Compound; Space group; Method; Mean distance from the Rh site to its 12 nearest neighbours [Å]
RhAl; P2/m, #10; r²SCAN; 2.714